ωB97M-V/SMD//B3LYP-D4 run on splitting of the silicon model compound SiH2F-SiH3 at the Si-Si bond by the OH⁻ anion in water, 3 additional explicit H₂O, etchant at 1 mol L⁻¹, associative reaction path (remark: this method missed its lab check; the change with temperature is unreliable; rough, as its top isn't a saddle) finished: maximum Gibbs energy rise from the reactants or any minimum to a later transition state at 80 °C = 40.6 kJ/mol, decadic logarithm of the Eyring–Polanyi rate per bond in s⁻¹ at 80 °C with etchant at 1 mol dm⁻³ = 6.9